Calculated properties

Crystal; Space group; Functional; Volume [A^3/atom]
rock-salt MgSe; Fm-3m; r²SCAN; 20
Be1 O14 Pb4 Si4 Zn1; P4̄; r²SCAN; 14